MgAu₃B (space group Pm3̄m) was studied in vdW-DF3-opt1, where its volume per atom equals 16.6 Å³/atom.

Within r2SCAN+D3(BJ), HfTi₂Te₆ (space group P3̄1m) (-1% biaxial strain in the (0001) plane) (remark: without LO-TO splitting) is found to have a highest Γ-point phonon frequency of 255 cm^-1.